| compound | system | functional | result |
|---|---|---|---|
| AsGa | Mg_{Ga}-Si_{Ga} pair, charge 0, atom: Mg with 4 As at 2.53 to 2.57 Å, part of the defect | r2SCAN | ground-state Bader charge of Mg 1.53 e |
| MgO | point defect Pd_{Mg}, charge +2, atom: Mg with 6 O at 2.06 to 2.14 Å, 3.0 Å from the defect | r2SCAN | ground-state Bader charge of Mg 1.67 e; defect-induced change in the Bader charge on magnesium 0.00 e |